Computed values

Within r2SCAN+rVV10, SnPbSe2 in P-1, No. 2 is found to have an electron band mass of 0.23 m0.
Within DFT-LDA, CaN6 in Fddd, No. 70 (-3.6% biaxial strain in the (100) plane, other dimensions held) is found to have an electron band mass of 0.80 m0.
Within r2SCAN+rVV10+SOC, PbGeBr4 in C2/m, No. 12 is found to have an electron band mass of 0.40 m0.
A nanosheet of indium(III) chloride (InCl3) was studied in GLLB-SC, where its electron band mass equals 1.01 m0.